r²SCAN gives the (111) surface of L12 LaSn3 (Pm-3m) (remark: on (111), O next to La, H to La and Sn) a r²SCAN barrier height ΔE‡ for dissociating adsorbed H2O of 0.95 eV, a r2SCAN E_act for surface dissociation of H2O (gas-phase initial state) of 0.27 eV and a r2SCAN transition-state energy for H2O dissociation of 0.265 eV.